First-principles data

compound  space group  functional  result
Sc<sub>8</sub>AsP<sub>3</sub>Te<sub>4</sub>  R-3m  r²SCAN  Re ε<sub>r</sub> at 633 nm wavelength 6.4; imaginary permittivity ε″ at 633 nm 9.7
Ba<sub>3</sub>Zn<sub>2</sub>Sb<sub>4</sub>  C2/m  r2SCAN+rVV10  rigidity modulus 21.9 GPa; Young's modulus E 55.1 GPa; Poisson's ratio (μ) 0.26; D<sub>calc</sub> 5.75 g/cm3; inverse volume compressibility 37.3 GPa; A^U 0.51